Calculated properties

When BaPbTi2O6 [Amm2] (+1.5% biaxial strain in the (001) plane) is calculated with SCAN (remark: doubtful), the hole effective mass (harmonic mean over directions) is 1.429 mₑ.
We ran DFT (PBEsol) on strontium titanium tin oxide (Sr$_2$TiSnO$_6$) [Fm$\bar{3}$m] (-2% (001) biaxial strain) (remark: doubtful) and found that its hole effective mass (harmonic mean over directions) is 1.087 mₑ.
We ran PET-MAD-S 1.6 (machine-learned potential) on CPbSeSi [R3m] (P = 2 GPa) and found that its volume is 22.4 Å3/atom.
When ordered Sn$_{0.25}$Ge$_{0.25}$Si$_{0.5}$O$_2$ [Pmmm] (+1.6% strain applied along the [010] axis) is calculated with rigid-ion Morse (force field), the volume is 9.6 Å3/atom.
When CrMn$_2$O$_7$P [Cm] is calculated with PBE+U, the maximum site-projected spin moment is 4.380 μB.
When Al$_2$NP [R3m] is calculated with DFT (LDA) (remark: without LO-TO splitting), the highest phonon wavenumber at q = 0 (without LO–TO splitting) is 651 cm-1.
We ran DFT (r2SCAN) on ordered KTa$_{0.5}$Nb$_{0.5}$S$_3$ [P4/m] (P = 6 GPa) and found that its DOS within ~0.2 eV of E$_F$ is 0.207 states/eV per atom.
We ran DFT (LDA) on iron nickel boride (FeNi$_3$B$_2$) [Fmm2] (+2% strain applied along the [010] axis) (remark: not the ground state) and found that its DOS within ~0.2 eV of E$_F$ is 0.822 states/eV per atom, its DOS spin polarization near E$_F$ is -24.14 % and its maximum site-projected spin moment is 1.505 μB.
We ran DFT (PBEsol) on ordered FeS$_{0.25}$Te$_{0.75}$ [Pmm2] (+1% (100) biaxial strain) (remark: doubtful) and found that its calculated VBM–CBM gap is 0.00 eV.
We ran DFT (PBEsol) on antiperovskite AlCLa$_3$ (-3% (001) biaxial strain) (remark: doubtful: the k-mesh, or the interpolation on it, may be too coarse) and found that its DOS within ~0.2 eV of E$_F$ is 0.760 states/eV per atom.
We ran DFT (PBEsol) on intermetallic MnCoNi$_6$ [R$\bar{3}$m] and found that its volume is 10.7 Å3/atom.
When HfO$_4$Si [Cmmm] is calculated with DFT (LDA), the lowest optical phonon frequency at Γ (imaginary shown as negative) is 137.6 cm-1, the average electronic part of the relative permittivity is 4.303 and the n$_∞$ (orientational average) is 2.074. When HfO4Si (phase not stated) is measured, the electronic permittivity is 3.8.
When Pt$_3$S$_4$Se$_2$ [P$\bar{3}$m1] is calculated with DFT (r2SCAN) (remark: doubtful: it includes the strain energy of another functional's geometry), the ΔE$_f$ is -0.43 eV/atom.
We ran CHGNet 0.3.0 (machine-learned potential) on yttrium scandium nitride (YSc$_2$N$_3$) [P$\bar{3}$m1] (+2% (10$\bar{1}$0) biaxial strain) and found that its volume is 12.9 Å3/atom.
When AsSbSr$_3$ [Pm$\bar{3}$m] (P = 0.5 GPa) is calculated with DFT (PBEsol), the a-axis lattice constant is 5.727 Å, the D$_{calc}$ is 4.062 g/cm3, the average nearest-neighbor distance ⟨d$_{NN}$⟩ is 3.101 Å, the shortest Sb–X distance (X in the first shell) is 4.050 Å, the maximum first-shell bond length around antimony is 4.050 Å and the volumetric change is -1.508 %.
We ran MACE-MPA-0 (machine-learned potential) on ordered Ta$_{0.5}$Nb$_{0.5}$N [P3m1] and found that its bulk modulus B is 227 GPa.
We ran DFT (PBEsol) on hafnium iridium silicide (Hf$_3$IrSi$_4$) [Pm] (constrained to the Ti$_3$IrSi$_4$ lattice) and found that its average nearest-neighbor distance ⟨d$_{NN}$⟩ is 2.460 Å and its Hf-site bond length averaged over the 7 nearest neighbours is 2.601 Å.
We ran DFT (PBE) on a sheet of WTe2 (-1.5% biaxial strain in its plane) (remark: doubtful) and found that its average electron effective mass is 0.49 mₑ.
When rocksalt CNb (+0.8% (001) biaxial strain) is calculated with MEAM (force field), the lowest optical phonon frequency at Γ (imaginary shown as negative) is 518.4 cm-1.
When ordered GaSe$_{0.25}$S$_{0.75}$ [P3m1] (+1.5% (0001) biaxial strain) is calculated with DFT (PBE), the hole effective mass (harmonic mean over directions) is 0.309 mₑ.
We ran DFT (PBE) on Al$_3$BGa$_2$N$_6$ [P31m] and found that its calculated VBM–CBM gap is 3.43 eV.
When SnMgSiGeN4 [Cm] (+2% biaxial strain in the (001) plane, other dimensions held) is calculated with DFT (LDA), the average electron effective mass is 0.55 mₑ.
When In3GaTe4 [I-42m] is calculated with DFT (PBEsol), the lowest optical phonon frequency at Γ (imaginary shown as negative) is -33.56 cm-1.
We ran DFT (r2SCAN) on Ge$_2$Pd$_3$Pt$_2$Si$_3$ [P3m1] and found that its volume is 16.9 Å3/atom.